Relaxed structures from a DFT study of a free-standing 0.47 nm diameter [100] nanowire of Cu3Al (Pmmn); with the a axis shorter than b, 6 atoms per repeat

They can include metastable forms, forms that only their symmetry keeps from distorting, and reference structures, such as a clean host or a free molecule. Many lattices were held, and may come from another functional.

A wire (2 Al and 4 Cu atoms), relaxed in PBEsol:
6
Lattice="4.1885 0 0 0 14 0 0 -7 12.1244" pbc="T F F"
Cu 2.094 2.817 4.841
Al 0 4.212 4.82
Cu 2.094 4.902 6.036
Cu 0 2.098 6.088
Al 2.094 2.788 7.304
Cu 0 4.183 7.283

A wire (2 Al and 4 Cu atoms), relaxed in r2SCAN:
6
Lattice="4.1885 0 0 0 14 0 0 -7 12.1244" pbc="T F F"
Cu 2.094 2.828 4.823
Al 0 4.199 4.846
Cu 2.094 4.907 6.019
Cu 0 2.093 6.105
Al 2.094 2.801 7.278
Cu 0 4.172 7.302
